With DFT-r2SCAN, we obtain for monoclinic Mo5N4 (Cm) a magnetic moment per atom of 0.0 Bohr magnetons per atom.
With DFT-r2SCAN, we obtain for LiBO2 (P41212) a magnetic moment per atom of 0.0 Bohr magnetons per atom.
Calculations on hexagonal Ti4IrN3 (P63/mmc) with DFT-r2SCAN yield a magnetic moment per atom of 0.0 Bohr magnetons per atom.
Calculations on hexagonal CaB2O4 (P63) with DFT-r2SCAN yield a magnetic moment per atom of 0.0 Bohr magnetons per atom.
Calculations on hexagonal Cu2AgIn3 (P6/mmm) with DFT-r2SCAN yield a magnetic moment per atom of 0.0 Bohr magnetons per atom.
With DFT-r2SCAN, we obtain for AcPtBi (F-43m) a magnetic moment per atom of 0.0 Bohr magnetons per atom.
Calculations on zinc blende CoO with r²SCAN+U yield a magnetic moment per atom of 0.0 Bohr magnetons per atom.
Calculations on Ru2Cu3 (P2/m) with DFT-r2SCAN yield a magnetic moment per atom of 0.0 Bohr magnetons per atom.
With DFT-r2SCAN, we obtain for Hf2NbFe (P-3m1) (remark: the magnetic order is undecided) a magnetic moment per atom of 0.4 Bohr magnetons per atom.
With r²SCAN+rVV10, we obtain for trigonal TlZr3F13 (P-3m1) a magnetic moment per atom of 0.0 Bohr magnetons per atom.
Calculations on tetragonal Mn2Ti3N5 (P4/nmm) with DFT-r2SCAN (remark: the magnetic order is undecided) yield a magnetic moment per atom of 0.2 Bohr magnetons per atom.
With DFT-r2SCAN, we obtain for NaPdZn (P4/nmm) a magnetic moment per atom of 0.0 Bohr magnetons per atom.
With r²SCAN+rVV10, we obtain for Li5AsH2 (Cmmm) a magnetic moment per atom of 0.0 Bohr magnetons per atom.
Calculations on SrSiF6 (R-3m) with PBE0 yield a magnetic moment per atom of 0.0 Bohr magnetons per atom.
Calculations on MgInAsTe (Pmn21) with r²SCAN+rVV10 yield a magnetic moment per atom of 0.0 Bohr magnetons per atom.
With DFT-HSE06, we obtain for orthorhombic PbTcO3 (Imma) a magnetic moment per atom of 0.0 Bohr magnetons per atom.